Boltzmann equation in r2SCAN+rVV10, with Ga's mass set to 114.8 gives GaAlSb<sub>2</sub> (space group #115) (temperature: 300, mass of: Ga, mass: 114.8) a relative coherence contribution to the lattice thermal conductivity at 300 K (BTE, r2SCAN, one element's mass changed) of 0.00 %, a relative weight of four-phonon processes in the scattering of heat-conducting phonons at 300 K after changing the mass of one atomic species (r2SCAN Boltzmann transport) of 14.0 %, a phonon MFP at 50% κ<sub>L</sub> accumulation at 300 K from the r2SCAN BTE with the atomic mass of one element modified of 246.1 nm, a κ<sub>L</sub> along a at 300 K (BTE, r2SCAN, one element's mass modified) of 23.74 W/m-K, a r2SCAN lattice thermal conductivity κ<sub>lat</sub> in the b direction at 300 K from the Boltzmann transport equation with one element's mass altered of 23.74 W/m-K and a c-axis lattice thermal conductivity at 300 K from the Boltzmann transport equation in r2SCAN with the atomic mass of one element altered of 20.24 W/m-K.
r²SCAN predicts that Zr<sub>6</sub>Ru<sub>7</sub>Ga<sub>16</sub> (space group #225) has a cell volume per atom of 16 Å3/atom.
r²SCAN gives Y<sub>2</sub>AuSi<sub>3</sub> (space group #70) a width of the energy window where the principal components of Re ε differ in sign of 0.00 eV, a C* (CIE L*C*h) of 5, a CIELAB L* of 77, an a* of 0.00, a CIE b* of 5 and a lowest plasma energy E<sub>p</sub> over electric-field directions of 2.88 eV.
r2SCANh predicts that ScMoO4 (space group P-1) (no spin) has a calculated E<sub>g</sub> of 1.8 eV.
the Bethe-Salpeter equation for an X-ray absorption spectrum (on r2SCAN's bands) predicts that CuGaSeS (space group #24) has a σ<sub>abs</sub> at the first S K-edge XAS peak (BSE) of 0.26 Mb.
HSE06 predicts that Mg<sub>4</sub>Nb<sub>2</sub>O<sub>9</sub> (space group #14) has a calculated smallest direct gap of 5.14 eV, a calculated E<sub>g</sub>^SOC of 5.10 eV, a D<sub>calc</sub> of 4.51 g/cm^3 and an energy relative to competing phases of 80 meV/atom.
r²SCAN gives the (10-10) surface of Ti6ON (space group P-31c) a workfunction of 3.3 eV.
r²SCAN predicts that SrCu<sub>4</sub>P<sub>3</sub> (space group #123) has a net magnetization of 0.0 μB per atom.
r²SCAN gives the (11-21) surface plane of LuRu<sub>6</sub>P<sub>4</sub> (space group #187) a surface energy per unit area of 2.1 J/m^2.
r2SCAN+rVV10 with independent particles and HSE06's gap, where absorption reaches 1 per μm predicts that Al2GeSe (space group I-42d) (gap: HSE06, wavelength: 589, thickness: 500) (remark: by direct transitions alone, 0.65 eV above the indirect gap) has a threshold energy hν for an absorption coefficient of 1 per micron of 2.44 eV.
Eliashberg theory (on r2SCAN's linear response, with PBEsol's spin-orbit correction) gives PbInO2 (space group R-3m) a γ (r2SCAN, with SOC correction if any) of 1.03 mJ/(mol K²), a superconducting transition temperature from anisotropic Eliashberg theory in r2SCAN, including any correction for spin-orbit coupling of 0.0 K, an electron-phonon coupling constant of 0.28, a T<sub>c</sub> (isotropic Migdal–Eliashberg) of 0.0 K, a λ<sub>ep</sub>⟨(ħω)²⟩ in r²SCAN, including any correction for spin–orbit coupling of 106 meV² and a logarithmic moment ω<sub>log</sub> of the Eliashberg spectral function at the r2SCAN level, after any spin-orbit correction of 7.1 meV.
r²SCAN gives C40 VSi2 (space group P6422) a CIELAB a* − b* of -5.3.